- RhPCl2, nanosheet: r2SCAN (remark: doubtful) EA 5.12 eV
- lead bismuth sulfide (PbBi2S4) (R-3m, No. 166), nanosheet, 2 layers: SCAN EA 5.24 eV
- SrGeTeO6 (P312, No. 149), (11-20) surface plane, 7.6 Å film: PBEsol EA 5.27 eV
- thallium indium fluoride (TlInF3) (I4/mmm, No. 139), (100) surface plane, 4.3 Å film: PBEsol EA 3.23 eV
- YS2 (P21/c), (001) surface, 3.9 Å film: optB86b-vdW EA 3.88 eV
- lithium calcium arsenide (LiCaAs) (Pnma, No. 62), (001) surface plane, 3.9 Å film: LDA EA 2.08 eV
- vanadium molybdenum niobium sulfide (VMoNbS6) (Cm, No. 8), nanosheet, 1 layer: r²SCAN+D3(BJ) EA 5.93 eV
- potassium lanthanum fluoride (K3LaF6) (C2/m, No. 12), (010) surface plane, 10.0 Å film: PBEsol EA 1.97 eV
- cadmium zinc selenide (Cd2ZnSe3) (Imm2, No. 44), (010) surface plane, 6.3 Å film: HSE12 EA 3.53 eV
- HgZn2SSe2 (Cm), (010) surface, 4.0 Å film: HSE06 EA 3.46 eV
- scandium telluride (Sc2Te3) (R-3, No. 148), (11-20) surface plane, 10.6 Å film: EV93 EA 4.46 eV
- VSn3SSe7 (Pm, No. 6), nanosheet, 1 layer: r²SCAN+D3(BJ) EA 5.79 eV
- Co2P2O7 (P21/c), (010) surface, 4.8 Å film: HISS (remark: not the ground state) EA 3.12 eV
- cobalt chromium oxide (CoCrO4) (Cmcm, No. 63), (110) surface plane, 8.9 Å film: HSE06 EA 4.02 eV
- lithium ruthenium bromide (Li2RuBr6) (P-31m, No. 162), nanosheet, 2 layers: HSE06+D3(BJ) (remark: doubtful) EA 5.99 eV
- ordered GaTe0.5S0.5, nanosheet: LDA (remark: doubtful) EA 4.21 eV
- In3As2Sb (Cmc2_1, No. 36), (110) surface plane, 8.6 Å film: LDA EA 4.21 eV
- CuAsSe2 (Pnma), sheet, 1 layer: r²SCAN+rVV10 EA 4.52 eV
- magnesium chromium oxide (Mg2Cr2O7), film, in (110) orientation,, about 15 Å thick (on the ordered crystal's own axes), with S for the outermost O: r2SCAN EA 5.73 eV
- sodium phosphide (NaP), film, in (001) orientation,, about 10 Å thick, with Cs for the outermost Na: LDA EA 0.97 eV
- ordered In0.8Al0.2As (I-4, No. 82), (100) surface plane, 9.5 Å film: N12-SX EA 3.34 eV
- strontium magnesium bismuth iodide (SrMgBiI) (R-3m, No. 166), nanosheet, 1 layer: HISS EA 3.40 eV
- cadmium mercury zinc sulfide (Cd2HgZn2S5) (Cm, No. 8), (010) surface plane, 6.0 Å film: r²SCAN+D3(BJ)-ATM EA 3.98 eV
- orthorhombic TlO4Cl (Pnma, No. 62), (001) surface plane, 11.2 Å film: optB86b-vdW EA 2.78 eV
- ordered Hf0.75Ti0.25S2 (R-3m, No. 166), nanosheet, 2 layers: HSEsol+SOC EA 5.40 eV
- sodium lithium antimonide (NaLi2Sb) (Fm-3m, No. 225), (110) surface plane, 21.5 Å film: PBEsol EA 2.93 eV
- cesium rubidium gallium fluoride (Cs2RbGaF6) (Fm-3m, No. 225), (110) surface plane, 9.7 Å film: HISS EA 1.49 eV
- ordered Mg0.5Zn0.5O (Pmma, No. 51), (100) surface plane, 10.6 Å film: PBEsol EA 2.89 eV
- ordered HfS1.5Te0.5 (C2/m, No. 12), nanosheet, 1 layer: r²SCAN-L (remark: doubtful) EA 4.89 eV
- scandium cobalt hydride (ScCoH3) (Cmcm, No. 63), (100) surface plane, 6.9 Å film: PBEsol EA 3.26 eV
- Cs2PdH4 (P42/mnm), (100) surface, 6.1 Å film: HSE06 EA 0.78 eV
- ordered Rb0.2K0.8F (C2/m, No. 12), (100) surface plane, 11.0 Å film: r²SCAN+D4 EA 0.80 eV